First-principles data

formula & symmetry & case & method & remark & result \\
\hline
La3GaOS5 & Pnma & (001) surface, ending in GaS over S and La, from the bulk band edges & HSE06 hybrid DFT & - & electron affinity 5.04 eV \\
C-type Sc₂O₃ & - & interstitial H & r2SCAN meta-GGA & - & metastable transition level above valence band (+1/0) 4.41 eV; metastable transition level above valence band (0/-1) 1.52 eV \\
RuSeS & No. 198 & (100) face, SeS-terminated, with Ru beneath & r2SCAN meta-GGA & - & outer atoms move out from slab middle (S) -0.08 Å; outer atoms move out from slab middle (Se) 0.01 Å \\
BAs & - & V migration by the interstitial mechanism, zinc-blende, charge +1, unpaired electrons: 2 & RPA+ on r²SCAN's orbitals & this method missed its lab check & migration barrier (in all three dimensions) 2.62 eV \\
BaMo₄O₈(PO₄)₂ & No. 121 & substitutional F impurity at the O site, Wyckoff site 8i, x = 0.14, y = 0.14, z = 0.22 & r²SCAN with HSE06 band edges & further charges may be stable & transition level above valence band (+1/0) 1.26 eV; transition level below conduction band (+1/0) 1.96 eV \\
ZrW₄O₁₂ & No. 139 & - & r²SCAN+U & - & formation energy -2.32 eV per atom \\
Sr4CaO5 & I4/m & interstitial H & DD-RSH-CAM & - & transition level above valence band (+1/-1) 4.63 eV; transition level below conduction band (+1/-1) 1.89 eV \\
KNOF2 & Pnma & (100) surface, ending in 2 F over K, from the bulk band edges & r2SCAN meta-GGA & - & ionization energy 7.50 eV \\
MgPtSi & Pnma & (001) surface, ending in Mg over Si & r2SCAN meta-GGA & - & tensile surface stress averaged over directions 0.9 N/m \\
ScCrN2 & R-3m & (11-26) surface, ending in N over ScCr, from the bulk band edges & HSE06 hybrid DFT & - & electron affinity 2.51 eV \\
black ZnP₂ & - & - & r²SCAN with HSE06 band edges & - & p type limit above valence band -0.89 eV; n type limit below conduction band -0.46 eV \\
chalcopyrite MgGeP₂ & - & (001) face, terminated by half a layer of P, with MgGe beneath & r2SCAN meta-GGA & - & filled surface states above valence top 0.56 eV; empty surface states below conduction bottom 0.68 eV; tensile surface stress averaged over directions 1.3 N/m \\